DFT results

monoclinic HfO2 (P21/c), interstitial Hf, charge +4
functional: r2SCAN meta-GGA
remark: such values missed their lab check
initial-state O 1s BE shift vs. pristine bulk (one atom, 2.4 Å from defect center): 1.16 eV
initial-state O 1s ΔBE referenced to the defect-free host (1 atom, distance to defect center 3.3 Å, algebraic minimum over 2 nonequivalent sites at that distance): 0.68 eV
O 1s BE shift vs. defect-free bulk in the initial-state approximation (single atom 3.3 Å from the defect centre, higher-valued of 2 environments at this distance): 0.80 eV
initial-state O 1s BE shift vs. pristine bulk (one atom, 4.0 Å from defect center): 1.29 eV
initial-state O 1s BE shift vs. pristine bulk (one atom, 4.3 Å from defect center): 1.25 eV

quartz (SiO2) (P3221, #154), Ge at the Si position adjacent to F at an interstitial site, charge state -1
functional: r2SCAN meta-GGA
remark: such values missed their lab check
initial-state O 1s ΔBE referenced to the defect-free host (1 atom, distance to defect center 1.9 Å, algebraic minimum over 2 nonequivalent sites at that distance): -1.56 eV
O 1s BE shift vs. defect-free bulk in the initial-state approximation (single atom 1.9 Å from the defect centre, higher-valued of 2 environments at this distance): -1.41 eV
initial-state O 1s BE shift vs. pristine bulk (one atom, 2.0 Å from defect center): -1.22 eV
initial-state Si 2p BE shift vs. pristine bulk (one atom, 2.7 Å from defect center): -1.00 eV
initial-state O 1s BE shift vs. pristine bulk (one atom, 2.7 Å from defect center): -1.73 eV
initial-state Si 2p BE shift vs. pristine bulk (one atom, 2.9 Å from defect center): -1.11 eV

sapphire (Al2O3), W at an interstitial site, charge state 0
functional: r2SCAN meta-GGA
remark: such values missed their lab check
initial-state O 1s core-level shift (CLS) in binding energy vs. pristine bulk, mean over 6 atoms 2.2 Å from the defect centre: 0.09 eV
initial-state O 1s BE shift vs. pristine bulk (one atom, 3.3 Å from defect center): -0.05 eV
initial-state O 1s core-level shift (CLS) in binding energy vs. pristine bulk, mean over 4 atoms 3.6 Å from the defect centre: 0.38 eV

monoclinic ZrO2 (P21/c), As on Zr's site, charge -1
functional: r2SCAN meta-GGA
remark: such values missed their lab check
initial-state O 1s ΔBE referenced to the defect-free host (1 atom, distance to defect center 1.8 Å, algebraic minimum over 2 nonequivalent sites at that distance): 0.39 eV
O 1s BE shift vs. defect-free bulk in the initial-state approximation (single atom 1.8 Å from the defect centre, higher-valued of 2 environments at this distance): 0.48 eV
initial-state O 1s BE shift vs. pristine bulk (one atom, 1.9 Å from defect center): 0.49 eV
initial-state O 1s core-level shift (CLS, binding-energy scale) from the perfect lattice for one atom in the shell 2.6 Å from the defect center, ranked 3rd of the shell's 3 site classes by decreasing value: -0.67 eV
initial-state O 1s core-level binding energy shift relative to the pristine crystal for an atom 2.6 Å from the defect center (2nd highest value among 3 inequivalent site types at that distance): -0.59 eV
initial-state O 1s BE shift vs. pristine bulk (one atom at 2.6 Å from the defect center, highest-valued of 3 distinct environments there): -0.49 eV

InGaZnO4 (P2/m, #10), Re at the Ga position, Ga/Zn row ordering, q = +4
functional: r2SCAN meta-GGA
remark: such values missed their lab check
initial-state O 1s core-level shift (CLS, binding-energy scale) from the perfect lattice for one atom in the shell 1.8 Å from the defect center, ranked 3rd of the shell's 3 site classes by decreasing value: 3.41 eV
mean initial-state O 1s binding energy shift from the pristine crystal for 2 atoms at 1.8 Å from the defect centre, 2nd highest in value of 3 inequivalent sets there: 3.76 eV
initial-state O 1s BE shift vs. pristine bulk (one atom at 1.8 Å from the defect center, highest-valued of 3 distinct environments there): 3.98 eV
initial-state O 1s BE shift vs. pristine bulk (one atom, 2.1 Å from defect center): 2.49 eV
initial-state O 1s BE shift vs. pristine bulk (one atom, 3.7 Å from defect center): 1.26 eV

HfZrO4 (Pc, #7), H at an interstitial site adjacent to an O interstitial, polar orthorhombic polymorph, (001) planes occupied alternately by hafnium and zirconium, defect of net charge +1 at the oxygen position 2.04 to 2.16 Å from 2 Zr and 2.13 Å from 1 Hf
functional: r2SCAN meta-GGA
remark: such values missed their lab check
initial-state O 1s BE shift vs. pristine bulk (one atom, 3.0 Å from defect center): 0.19 eV
initial-state O 1s BE shift vs. pristine bulk (one atom, 3.2 Å from defect center): 0.32 eV
initial-state O 1s BE shift vs. pristine bulk (one atom, 3.3 Å from defect center): 0.12 eV
initial-state O 1s BE shift vs. pristine bulk (one atom, 3.7 Å from defect center): 0.11 eV
initial-state O 1s BE shift vs. pristine bulk (one atom, 3.8 Å from defect center): 0.15 eV
initial-state O 1s BE shift vs. pristine bulk (one atom, 4.7 Å from defect center): 0.32 eV